With r2SCAN on HSE06 geometries, we obtain for an Au substitutional on Ga in gallium nitride (charge +1, spin 3/2, about C3v symmetry, nucleus: Ga with 4 N at 1.94 to 1.96 Å, 3.23 Å from the atom with the most spin, mean of 3 alike) a ⁶⁹Ga quadrupole coupling constant of 10.8 MHz and a local spin population from Voronoi analysis of 0.002 electrons.